First-principles data

We ran PET-MAD, by classical dynamics on lithium sulfate in I-42m, tetragonal (element: Li, temperature: 600, vacancies: 2) (remark: the mean slope of a curved Arrhenius plot) and found that its E_a for Li diffusion (2% Li-site vacancies, uMLIP-MD) is 0.64 eV.